Calculated properties

* TaNa<sub>5</sub>S<sub>4</sub>Br<sub>2</sub> (Amm2, orthorhombic): r2SCAN+rVV10 shifted to the HSE06 gap refractive index n<sub>a</sub> at 589 nm 1.97, refractive index n along [010] at λ = 589 nm 2.00, refractive index along the c axis at 589 nm 2.02
* ThPo<sub>2</sub> (P-3m1, trigonal): r2SCAN+rVV10 shifted to the HSE06 gap n<sub>o</sub>(589 nm) 4.66, refractive index along the c axis at 589 nm 3.31
* ordered Rb<sub>0.5</sub>Na<sub>0.5</sub>InBr<sub>4</sub> (I-4m2, tetragonal): r2SCAN+rVV10 shifted to the HSE06 gap n<sub>o</sub>(589 nm) 1.74, refractive index along the c axis at 589 nm 1.83
* C<sub>16</sub>H<sub>28</sub>Cl<sub>2</sub>F<sub>6</sub>P<sub>2</sub>Pd (P-1, triclinic): r2SCAN+rVV10 shifted to the HSE06 gap refractive index for 589 nm light polarised at an angle of 18° to the b-axis 1.65, principal index of refraction at λ = 589 nm with vibration direction 35° from c 1.72, RI at 589 nm (vibration direction 36° from a) 1.75
* ZrW2O8 (P-3m1): r2SCAN+rVV10 shifted to the HSE06 gap n<sub>o</sub>(589 nm) 2.01, refractive index along the c axis at 589 nm 2.04
* CsSF<sub>5</sub> (P2<sub>1</sub>/m, monoclinic): r2SCAN shifted to the HSE06 gap RI at 589 nm (vibration direction 27° from a) 1.43, refractive index n along [010] at λ = 589 nm 1.54, principal index of refraction at λ = 589 nm with vibration direction 10° from c 1.54
* Na2MnGeS4 (I-4): r2SCAN shifted to the HSE06 gap n<sub>o</sub>(589 nm) 2.16, refractive index along the c axis at 589 nm 2.11
* C6H12CaO12Zn (C2/c): r2SCAN+rVV10 shifted to the HSE06 gap RI at 589 nm (vibration direction 3° from a) 1.51, refractive index n along [010] at λ = 589 nm 1.62, refractive index approximately perpendicular to (001) at a wavelength of 589 nm 1.68
* Al<sub>2</sub>Sr<sub>3</sub>P<sub>4</sub> (Pnnm, orthorhombic): r2SCAN+rVV10 shifted to the HSE06 gap refractive index n<sub>a</sub> at 589 nm 3.03, refractive index n along [010] at λ = 589 nm 3.03, refractive index along the c axis at 589 nm 3.04
* C<sub>12</sub>H<sub>8</sub>Cl<sub>5</sub>NO (P-1, triclinic): r2SCAN+rVV10 shifted to the HSE06 gap RI at 589 nm (vibration direction 17° from a) 1.67, refractive index for 589 nm light polarised at an angle of 32° to the b-axis 1.93, principal index of refraction at λ = 589 nm with vibration direction 48° from c 2.01
* MoO<sub>5</sub>As (P4/n, tetragonal): r2SCAN+U+rVV10 shifted to the HSE06 gap n<sub>o</sub>(589 nm) 2.22, refractive index along the c axis at 589 nm 2.28
* K2MgZnP2 (Ibam): r2SCAN shifted to the HSE06 gap refractive index n<sub>a</sub> at 589 nm 2.83, refractive index n along [010] at λ = 589 nm 2.69, refractive index along the c axis at 589 nm 2.87
* Ti<sub>2</sub>CrNaO<sub>6</sub> (C2/c, monoclinic): r2SCAN+U shifted to the HSE06 gap principal index of refraction at λ = 589 nm with vibration direction 53° from c 2.03, RI at 589 nm (vibration direction 31° from a) 2.07, refractive index n along [010] at λ = 589 nm 2.08
* Mg(ClO3)2·6H2O (P21/c): r2SCAN+rVV10 shifted to the HSE06 gap principal index of refraction at λ = 589 nm with vibration direction 9° from c 1.46, refractive index n along [010] at λ = 589 nm 1.57, n(589 nm) nearly ⊥ bc 1.57
* CuYS<sub>2</sub> (P3m1, trigonal): r2SCAN shifted to the HSE06 gap n<sub>o</sub>(589 nm) 2.87, refractive index along the c axis at 589 nm 2.92
* BiP<sub>4</sub>O<sub>12</sub> (C2/c, monoclinic): r2SCAN shifted to the HSE06 gap refractive index n along [010] at λ = 589 nm 1.51, principal index of refraction at λ = 589 nm with vibration direction 5° from c 1.25, n(589 nm) nearly ⊥ bc 1.96
* PaCl<sub>4</sub>F (I4/m, tetragonal): r2SCAN+rVV10 shifted to the HSE06 gap n<sub>o</sub>(589 nm) 1.96, refractive index along the c axis at 589 nm 1.63
* beta-LiVO<sub>5</sub>As: r2SCAN+U shifted to the HSE06 gap refractive index n<sub>a</sub> at 589 nm 2.05, refractive index n along [010] at λ = 589 nm 1.87, refractive index along the c axis at 589 nm 1.85
* tetragonal KN<sub>3</sub>: r2SCAN shifted to the HSE06 gap n<sub>o</sub>(589 nm) 1.91, refractive index along the c axis at 589 nm 1.46
* Ta<sub>6</sub>Fe<sub>2</sub>Ba<sub>3</sub>O<sub>21</sub> (C2/c, monoclinic): r2SCAN+U shifted to the HSE06 gap RI at 589 nm (vibration direction 28° from a) 2.13, refractive index n along [010] at λ = 589 nm 2.15, principal index of refraction at λ = 589 nm with vibration direction 28° from c 2.15
* HgCaSrP<sub>2</sub> (Cmc2<sub>1</sub>, orthorhombic): r2SCAN+rVV10 shifted to the HSE06 gap refractive index n<sub>a</sub> at 589 nm 3.76, refractive index n along [010] at λ = 589 nm 3.95, refractive index along the c axis at 589 nm 3.57
* Rb<sub>2</sub>TeOF<sub>4</sub> (Cmcm, orthorhombic): r2SCAN shifted to the HSE06 gap refractive index n<sub>a</sub> at 589 nm 1.60, refractive index n along [010] at λ = 589 nm 1.58, refractive index along the c axis at 589 nm 1.59
* PtKCsH<sub>2</sub> (R3m, rhombohedral): r2SCAN+rVV10 shifted to the HSE06 gap n<sub>o</sub>(589 nm) 2.07, refractive index along the c axis at 589 nm 1.90
* Tl2AgICl4 (P2/m): r2SCAN+rVV10 shifted to the HSE06 gap RI at 589 nm (vibration direction 45° from a) 2.08, refractive index n along [010] at λ = 589 nm 2.11, principal index of refraction at λ = 589 nm with vibration direction 24° from c 3.00